Bi3SbTe6 in P21/m, no. 11 | HSE06 hybrid DFT | calculated lowest direct bandgap 0.985 eV
Sb10Se3 in R-3m, no. 166, phosphorus dopant on a selenium site (P_Se) (6-fold site), 1 out of 12 | DFT-LDA (remark: doubtful: it includes the strain energy of another functional's geometry) | ΔE_sub 0.85 eV
IrCo4 in I4/mmm | DFT-LDA (remark: doubtful: it includes the strain energy of another functional's geometry) | formation energy 0.07 eV/atom
CaWO4 in C2/c, no. 15, lutetium dopant on a calcium site (Lu_Ca), 1 out of 4 | r²SCAN+D3(BJ)-ATM | ΔE_sub 0.35 eV
Ca3Mg4Sc in P4/mmm, no. 123, (110) surface plane, d_slab = 8.0 Å | r2SCAN meta-GGA | mean NN distance 3.234 Å | slab thickness d between the centres of the outermost atoms 5.809 Å | minimum interatomic distance 2.973 Å
Sc4CSe2S in I-4m2, no. 119 | BEEF-vdW | density of states within about 0.4 eV of the Fermi energy 0.424 states/eV per atom
HfTi2SiO8 in Cmm2, no. 35, bismuth dopant on a titanium site (Bi_Ti) (site 2 of 2), 1 out of 4 | optB88-vdW (remark: doubtful) | cell spin magnetic moment 0.281 μ_B | maximum site-projected spin moment 0.050 μ_B
Ga6In2As7Sb in Cm | r2SCAN meta-GGA | formation energy -0.38 eV/atom
Zr5In in Cmmm, no. 65, (010) surface plane, d_slab = 6.8 Å | r²SCAN+D3(BJ) | density of states within about 0.2 eV of the Fermi energy 1.794 states/eV per atom
V2WCr3 in Cmmm | GGA-PBEsol | compression modulus 260 GPa
ordered In0.75Ga0.25S in Pm, no. 6, tellurium dopant on a sulfur site (Te_S) (site 4 of 4), 1 out of 16 | vdW-DF-cx (remark: doubtful: it includes the strain energy of another functional's geometry) | ΔE_sub 1.20 eV
GeO2, film, in (001) orientation,, ≈10-Å-thick layer | GGA-PBEsol | unit cell dimension a 4.334 Å | b 7.380 Å | mean NN distance 1.813 Å | thickness between the outermost atoms 9.496 Å
IrPt3B8 in Fmm2, no. 42 | GGA-PBEsol (remark: doubtful: the cell and its end members may not have kept one structure) | energy of mixing ΔE_mix (reference states: IrB2 and PtB2, both in space group Pmmn) 14.19 meV per atom
La2WN4 in Fddd, no. 70 | BEEF-vdW | electron effective mass m* 0.48 mₑ
WAlO4 in C2/m, no. 12, iridium dopant on a tungsten site (Ir_W), 1 out of 6 | HSEsol | calculated largest gap near E_F 1.576 eV | calculated HOMO-LUMO gap 1.576 eV | cell spin magnetic moment 1 μ_B | maximum site-projected spin moment 0.503 μ_B
Y5SnSe4 in I4/m, (100) surface, 18.3 Å film | GGA-PBEsol | WF 3.01 eV
Ba4PBiO in I4mm, Sb substituting for Bi, 1 in 5 | GGA-PBEsol | ΔE_sub -0.23 eV
Ag4Zn in C2/m, no. 12, (110) surface plane, d_slab = 10.2 Å | BLYP | density of states within about 0.2 eV of the Fermi energy 0.324 states/eV per atom
MgPb2Se3 in P-3m1, no. 164, bismuth dopant on a selenium site (Bi_Se) (next to 6 Pb), 1 out of 12 | r2SCAN meta-GGA | unit cell dimension a 4.201 Å | length of lattice vector c 10.52 Å | average distance from the dopant site to its 6 nearest neighbors 3.111 Å | lattice volume change on a per-atom basis 1.265 %
SnPtGe in F-43m, no. 216, (110) surface plane, d_slab = 11.0 Å | HISS | calculated VBM–CBM gap 0.00 eV
Ag3Ga2 in R-3, no. 148, (0001) surface plane, d_slab = 10.7 Å | MS-PBEl | density of states within about 0.2 eV of the Fermi energy 0.280 states/eV per atom
Zr3AlN in Cmcm, no. 63 | MS-PBEl | density of states within about 0.4 eV of the Fermi energy 0.579 states/eV per atom
ScPd4ZnGa2 in Immm, no. 71 | r2SCAN meta-GGA | unit cell dimension a 6.212 Å | b 6.333 Å | length of lattice vector c 12.30 Å | calculated density 9.270 g/cm³ | mean NN distance 2.675 Å | average distance from Ga to its 8 nearest neighbors 2.680 Å
WCuAl in P3112, no. 151, (0001) surface plane, d_slab = 4.2 Å | GGA-PBEsol | WF 4.65 eV